1. Cu2Al3 (P-3m1): RPBE on rescaled r2SCAN geometries (remark: not checked against measurements) bulk ballistic conductance per area at 300 K (along [11-20]) 0.608 ×10¹⁵ S/m²
2. the aqueous cleavage of the Si-Ge bond of Si(OH)3-Ge(GeH3)3 (a cluster model of SiGe) by OH⁻, 3 further explicit waters, etchant at 1 mol/L, associative path: ωB97M-V/C-PCM//B3LYP-D4 (remark: this method missed its lab check; in ωB97M-V/SMD it lies below a neighboring minimum, so is no barrier from that side) Gibbs energy of the second transition state relative to the separated reactants (Si-Ge breaks, 25 °C) -20.7 kJ/mol
3. zb-AlN:In,La with In on 4.17% and La on 4.17% of cation sites, zero external stress, random alloy modelled by one Al<sub>44</sub>In<sub>2</sub>La<sub>2</sub>N<sub>48</sub> SQS: r2SCAN+rVV10 (remark: not checked against measurements) energy relative to the wurtzite phase 41.4 meV per formula unit
4. amorphous SiO<sub>2</sub> (1.4 free OH nm⁻²), one impact of a neutral 50 eV Ar atom, incident at 55° from the normal, on a line that passes 1.36 Å from O 3.6 Å below the top and 1.60 Å from O 4.2 Å below the top, slab at 0 K: r2SCAN molecular dynamics (remark: not checked against measurements; a longer run might end differently; one trajectory, not a mean; a learned potential made the glass) relaxed depth of the Ar that stays (below the host's highest atom, negative above it) 0.2 Å, distance from the Ar that stays to the nearest O atom (after relaxing) 3.50 Å, number of the slab's bonds left broken (between the atoms that remain, after relaxing) 4, number of new bonds in the slab (between the atoms that remain, after relaxing) 4